{"compound": "indium aluminum gallium oxide InAl2GaO6", "space_group": "No. 146", "method": "DFT (PBEsol)", "mean electron effective mass [m_e]": 0.29}
{"compound": "aluminum indium nitride Al5InN6", "space_group": "No. 157", "method": "DFT (PBE)", "bulk modulus [GPa]": 180}
{"compound": "AlInGaAs3", "space_group": "Cc", "method": "GFN1-xTB (tight binding)", "shear modulus (Hill average) [GPa]": 21.87, "Young's modulus (Hill average) [GPa]": 57.77, "highest zone-centre vibration of the computed cell [cm⁻¹]": 377.8}
{"compound": "HfTa3Se5O3", "space_group": "Pmm2", "method": "DFT (PBEsol)", "remark": "doubtful: the cell and its end members may not have kept one structure", "energy of mixing from HfTa3O8 and HfTa3Se8 in the Pmmm structure [meV/atom]": 77.85}
{"compound": "Sn2CGe", "space_group": "No. 160", "system": "P_Ge, x_P = 25%", "method": "DFT (PBEsol)", "density of states within about 0.4 eV of the Fermi level [states/eV per atom]": 0.224}
{"compound": "tin silicide SnSi3", "space_group": "No. 156", "system": "(11-20) facet, 8.0-Å-thick slab passivated with hydrogen", "method": "r2SCAN meta-GGA", "distance between the film's outermost nuclei other than H [Å]": 6.317, "shortest distance between two atoms other than H [Å]": 2.358}
{"compound": "MgZn4Te5", "space_group": "Cm", "system": "Sb substituting for Te (site 5 of 5), 1 in 15", "method": "r2SCAN meta-GGA", "remark": "doubtful", "substitution energy [eV]": 1.7}
{"compound": "titanium niobium oxide TiNbO4", "space_group": "No. 65", "system": "(100) facet, slab thickness = 9.9 Å", "method": "r2SCAN meta-GGA", "density of states within about 0.2 eV of the Fermi level [states/eV per atom]": 0.371}
{"compound": "tantalum niobium carbide Ta2NbC3", "space_group": "No. 12", "system": "B_C (site 2 of 2), site fraction 1/15", "method": "r2SCAN+SOC", "density of states within about 0.4 eV of the Fermi level [states/eV per atom]": 0.309}
{"compound": "gallium aluminum arsenide Ga3Al2As5", "space_group": "No. 160", "system": "(11-20) facet, slab thickness = 8.1 Å", "experiment": "Al0.40Ga0.60As (alloy, F-43m): band gap 1.92 eV (film, 296 K, band-edge photoluminescence peak energy, composition by AES)", "method": "DFT (PBE)", "theoretical band gap [eV]": 1.1}
{"compound": "tungsten tetraboride (WB4)", "space_group": "No. 71", "system": "v_W^{0}, 40-atom supercell at +1.5% (001) epitaxial strain", "method": "DFT (PBE)", "density of states within about 0.4 eV of the Fermi level [states/eV per atom]": 0.192}
{"compound": "beta-silicon nitride", "space_group": "No. 176", "system": "(0001) facet, slab thickness = 4.4 Å", "experiment": "Si3N4 (amorphous): electron affinity 2.1 eV", "method": "r2SCAN+D4", "electron affinity [eV]": 4.3}
{"compound": "nickel phosphorus trisulfide (NiPS3)", "space_group": "No. 12", "system": "nanosheet, 1L", "method": "DFT-LDA", "remark": "not the ground state", "work function [eV]": 5.3}
{"compound": "GeSi4", "space_group": "Cm", "system": "In substituting for Ge (site 2 of 2), 1 in 6", "method": "optB88-vdW", "remark": "doubtful: it includes the strain energy of another functional's geometry", "substitution energy [eV]": 1.3}
{"compound": "Be3ZnO4", "system": "(010) film, about 10 Å thick (on the ordered crystal's own axes), with Se for the outermost O", "method": "DFT (PBE)", "remark": "doubtful", "work function [eV]": 5.2}
{"compound": "Li4TaNb3O12", "space_group": "R3", "method": "MACE-MPA-0 (machine-learned potential)", "bulk modulus [GPa]": 100}
{"compound": "indium gallium sulfide InGaS2", "space_group": "No. 164", "system": "nanosheet, 3-layer", "method": "rev-vdW-DF2", "remark": "doubtful", "ionization energy [eV]": 6.0}
{"compound": "Al2InGaTeSe3", "space_group": "Cm", "system": "sheet, 1 layer", "method": "optB88-vdW", "remark": "doubtful", "electron affinity [eV]": 4.2}
{"compound": "alumina (Al2O3)", "system": "thin film exposing the (100) face, approximately 12 Å thick, with Sc on the outermost Al sites", "method": "DFT (PBEsol)", "electron affinity [eV]": 2.1}
{"compound": "Pd2PtSeS5", "system": "sheet", "method": "r2SCAN meta-GGA", "remark": "doubtful: it includes the strain energy of another functional's geometry", "energy of mixing from Pt3SeS5 and Pd3SeS5 as such sheets [meV/atom]": -0.051}
{"compound": "hcp copper", "system": "(0001) facet, slab thickness = 8.4 Å", "experiment": "Cu (Fm-3m): work function 4.7 eV (photoelectric)", "method": "vdW-DF-cx", "work function [eV]": 4.9}
{"compound": "Ge2Bi2Te5", "space_group": "Cm", "method": "r2SCAN meta-GGA", "hole mass (harmonic mean over directions) [m_e]": 0.153}
{"compound": "PdCoOSe", "space_group": "No. 160", "system": "(11-20) facet, slab thickness = 6.3 Å", "method": "DFT (PBE)", "surface energy [J/m2]": 0.5}
{"compound": "CrB-type molybdenum monoboride", "system": "(001) facet, slab thickness = 6.1 Å", "method": "r2SCAN meta-GGA", "density of states within about 0.2 eV of the Fermi level [states/eV per atom]": 0.609}
{"compound": "scandium gallium aluminum nitride ScGaAl2N4", "space_group": "No. 6", "system": "C_N (next to 3 Al and 1 Sc), +3% in-plane biaxial strain, (010)-oriented (hexagonal parent {11-20}), doping level 1 in 16", "method": "optB88-vdW", "net spin moment of the cell [μB]": 0.998, "largest spin moment on one atom [μB]": 0.318}
{"compound": "scandium indium aluminum nitride Sc5InAlN7", "space_group": "No. 8", "system": "O_i^{0}, 28-atom supercell, elemental reference states", "method": "MACE-MPA-0 (machine-learned potential)", "formation energy [eV]": 0.4}
{"compound": "TaWS2Se2", "space_group": "No. 156", "system": "-2.4% biaxial strain in the (0001) plane", "method": "PBE+D3(BJ)", "lattice constant a [Å]": 3.211, "lattice constant c [Å]": 12.44}
{"compound": "W2MoS5Se", "space_group": "No. 8", "method": "PBE+D3(BJ)", "lattice constant a [Å]": 12.30, "lattice constant b [Å]": 3.175, "lattice constant c [Å]": 9.540, "density [g/cm³]": 7.327, "mean distance to the nearest neighbour [Å]": 2.416, "β of the conventional cell [°]": 121.2}
{"compound": "indium lead telluride InPbTe2", "space_group": "No. 123", "method": "DFT (PBE)", "theoretical band gap [eV]": 0.0}
{"compound": "aluminum gallium carbide Al5Ga7C3", "space_group": "No. 1", "method": "PBE+D3", "remark": "doubtful: it includes the strain energy of another functional's geometry", "formation energy [eV/atom]": 0.3}
{"compound": "LaY3Zr4O14", "space_group": "R-3m", "method": "PW91", "remark": "doubtful: it includes the strain energy of another functional's geometry", "formation energy [eV/atom]": -3.6}
{"compound": "Zn2SSe", "space_group": "No. 160", "system": "(11-20) facet, slab thickness = 5.8 Å", "method": "DFT (PBE)", "theoretical band gap [eV]": 2.2}